Computed values

cubic potassium hexafluorobismuthate (KBiF6) [Ia-3, cubic] | r2SCAN+rVV10 | calculated direct gap E_g^dir 3.98 eV
tetragonal rubidium potassium zinc fluoride Rb2KZn2F7 [I4/mmm, tetragonal] | DFT-HSE06 | calculated direct gap E_g^dir 8.04 eV
LiBeF3 [P-421c] | DFT-HSE06 | calculated direct gap E_g^dir 9.98 eV
rhombohedral Na2AgAsCl6 [R3, rhombohedral] | DFT-HSE06 | calculated direct gap E_g^dir 3.76 eV